At the vdW-DF2 level, HNMe2 adsorbed on bare cubic TaN(100), distorted (coverage 0.65 per nm², intact) (remark: the thin slab distorts; the surface is metastable, as it has a lower form) shows a shortest bond from adsorbate N to surface Ta of 2.43 Å.